First-principles data

With scalar-relativistic MP2, we obtain for a pair of neutral Si and Ga atoms in vacuum (lowest-lying state found, measured from the free-atom dissociation limit) (remark: not checked against measurements) an energy relative to the separated atoms at R = 2 Å of -1.471 eV and an energy relative to the separated atoms at R = 2.2 Å of -2.249 eV.
With LAK on r2SCAN geometries, we obtain for an In atom (neighbours O at 2.08, 2.10, 2.14, 2.20, 2.46 and 2.61 Å; nearest metal Ga at 3.03 Å; 4.34 Å from the defect) at an O vacancy (charge +1; the missing O was bonded to 2 In and 1 Zn; nearest metals Zn at 1.9 Å, In at 2.3 Å, In at 2.5 Å, Ga at 3.1 Å and Ga at 3.8 Å) in amorphous InGaZnO4 of low density (5.24 g/cm³) (remark: not checked against measurements; a learned potential made the glass; the isotropic part lacks core polarization; this form is never the stable one in HSE06) an a_iso(¹¹⁵In) of 131 MHz, a ¹¹⁵In hyperfine interaction along the principal axis of weakest coupling of 126 MHz, a ¹¹⁵In hyperfine coupling tensor principal component (intermediate in magnitude) of 127 MHz and a strongest principal hyperfine coupling to the indium-115 nucleus of 139 MHz.
With rev-vdW-DF2, we obtain for the band of the Mo-Cl stretch of Cl bonded to Mo (mixed with the skeletal bend at Mo bonded to Cl and three O; one mode per cell) at the reacting site after the step O-H* + MoO2Cl2 → O-MoO2Cl* + HCl on 2×1-reconstructed (100) face of silicon with each row consisting of identically oriented OH–Si–Si–H dimers (slab model with a cell area of 1.2 nm²) (remark: the product may have lower forms) a harmonic vibrational wavenumber ν̃ of 430 cm-1.
Calculations on P on Sb's site in AlSb (F-43m) (neutral) with HSE06 (partly with r2SCAN force constants) + T-matrix (remark: not checked against measurements) yield a resonance frequency for phonon scattering of 3.2 THz.
With rev-vdW-DF2//r2SCAN+rVV10, we obtain for the etch step *Hf + *OH + HF(g) → *Hf-F + H2O(g) (HF turning OH into H2O; once the site has reacted with 1 HF) on m-HfO2(001), clean surface (in-plane supercell area: 1.06 nm2) (remark: not checked against measurements; a lower path may exist; the surface is metastable, as it has a lower form) an activation barrier relative to the adsorbed state of 0.62 eV, an apparent activation barrier relative to the separated reactants of -0.07 eV and a barrier for the reverse step, starting from the adsorbed products of 0.63 eV.
With a collision-limit estimate on CCSD(T)//PBE0-D3(BJ), we obtain for the gas-phase reaction Zn(NHtBu)2 → Zn(NHtBu) + NHtBu (remark: not checked against measurements) an upper bound on log10(k∞/s⁻¹) at 200 °C of -18.2, an upper bound on log10(k∞/s⁻¹) at 300 °C of -11.5 and an upper bound on log10(k∞/s⁻¹) at 400 °C of -6.7.
With binary-encounter-Bethe (BEB) theory on Hartree-Fock orbitals with an ωB97M-V threshold, we obtain for gaseous ZrS (name: zirconium monosulfide) (remark: not checked against measurements; its ionization threshold is unsure; Hartree-Fock's electronic state may differ from DFT's; a ground state's spin is unsure; spin-contaminated) a peak electron-impact TICS of 11.3 Å² and an electron ionization (EI) cross-section peak energy of 50 eV.
With HSE06 (relaxed in HSE06), we obtain for V_O in a-Ga-Zn-O (Ga:Zn = 2:1) (168-atom supercell, sample 4, E_F at the CBM, referenced to ½O2) (remark: a learned potential made the glass; not checked against measurements) a minimum formation energy among the sites for charge +2 of 3.60 eV and a minimum formation energy among the sites for charge 0 of 2.86 eV.
Calculations on the reaction [C5H7O2]* + MoO2Cl2 → Cl* + [C5H7O2]MoO2Cl* at a full inhibitor layer of acetylacetone (enol) (bound by Hacac → C5H7O2* + H*; 0.7 per nm²) on OH-terminated amorphous SiO2 (4.1 OH nm⁻²) (1.45 nm² periodic slab model) with r2SCAN+rVV10 (remark: not checked against measurements; one patch of a glass that a learned potential made; the slab has a lower form) yield a ΔE_TS (vs. separated reactants) of 0.49 eV, an activation energy from the adsorbed state of 1.42 eV and an energy of the adsorbed products relative to the separated reactants of 0.47 eV.
Calculations on the gas-phase reaction RhI3 + SiH4 → RhHI2 + SiH3I with ωB97M-V//PBE0-D3(BJ) (remark: not checked against measurements; a ground state's spin is unsure) yield an enthalpy change of the reaction at 298 K of -22.3 kJ mol⁻¹, a reaction Gibbs energy, Δ_rG, at T = 298 K and p = 1 bar of -31 kJ mol⁻¹, a reaction Gibbs energy, Δ_rG, at T = 500 K and p = 1 bar of -39 kJ mol⁻¹ and a reaction Gibbs energy, Δ_rG, at T = 700 K and p = 1 bar of -48 kJ mol⁻¹.
With transition-state theory on rev-vdW-DF2//r2SCAN+rVV10, we obtain for bis(ethylbenzene)molybdenum adsorbed on a full inhibitor layer of aniline (bound by aniline + OH* → C6H6N* + H2O; 4.5 per nm²), less one molecule per cell, on OH-terminated amorphous Al2O3 (7.2 OH nm⁻²) (1.11 nm² periodic slab model) (remark: not checked against measurements; one patch of a glass that a learned potential made; the slab has a lower form; with estimated vibrations) an Arrhenius activation energy E_a,des for desorption of the intact molecule, T = 250 °C of 0.67 eV, a decadic logarithm of the molecular desorption rate constant in s⁻¹ at 150 °C of 10.5, a decadic logarithm of the molecular desorption rate constant in s⁻¹ at 250 °C of 12.0 and a decadic logarithm of the molecular desorption rate constant in s⁻¹ at 350 °C of 13.0.
Calculations on methoxo(methyl)bis(methylcyclopentadienyl)hafnium adsorbed on a full inhibitor layer of (dimethylamino)trimethylsilane (bound by SiMe3(NMe2) → SiC5H14N* + ½ H2; 1.9 per nm²), less one molecule per cell, on bare Ru(0001) surface (1.57 nm² periodic slab model) with transition-state theory on r2SCAN+rVV10 (remark: not checked against measurements; with estimated vibrations) yield an Arrhenius activation energy E_a,des for desorption of the intact molecule, T = 250 °C of 1.55 eV, a log10 of the prefactor of molecular desorption in s⁻¹ at 250 °C of 21.4, a decadic logarithm of the molecular desorption rate constant in s⁻¹ at 150 °C of 2.9, a decadic logarithm of the molecular desorption rate constant in s⁻¹ at 250 °C of 6.5 and a decadic logarithm of the molecular desorption rate constant in s⁻¹ at 350 °C of 8.8.
Calculations on the gas-phase reaction PH2(OEt) → PH2(OH) + C2H4 with ωB97M-V//PBE0-D3(BJ) (remark: not checked against measurements) yield an enthalpy change of the reaction at 298 K of 71.9 kJ mol⁻¹, a reaction Gibbs energy, Δ_rG, at T = 298 K and p = 1 bar of 25 kJ mol⁻¹, a reaction Gibbs energy, Δ_rG, at T = 500 K and p = 1 bar of -8 kJ mol⁻¹ and a reaction Gibbs energy, Δ_rG, at T = 700 K and p = 1 bar of -40 kJ mol⁻¹.
With ωB97M-V//ωB97X-D3(BJ), we obtain for the gas-phase dissociative ionization e⁻ + RuCpEt → RuEt⁺ (rearranged) + Cp + 2 e⁻ (remark: not checked against measurements) a reaction threshold energy from thermochemistry at 0 K of 10.75 eV.
With optB88-vdW//rev-vdW-DF2, we obtain for atomic fluorine adsorbed on Al-terminated RuAl(100) (remark: the same calculation in rev-vdW-DF2 missed its lab check) an energy of adsorption (negative = exothermic) of -5.96 eV and an E_form using HF gas and H2 gas as references of -2.17 eV.
With r2SCAN+rVV10, we obtain for monoclinic P21/c HfO2 with 12.5% cation-site Sc doping and 3.12% of O sites vacant for charge compensation (epitaxially strained to the (001) plane of the polar phase at +2% biaxial strain, in its own lowest-energy orientation, single Hf28Sc4O62 SQS) an effective number of nearest neighbors of Sc of 6.1, an average bond length of Sc of 2.118 angstrom, an effective number of nearest neighbors of Hf of 6.5, an average bond length of Hf of 2.119 angstrom, an effective number of nearest neighbors of O of 3.4 and an average bond length of O of 2.120 angstrom.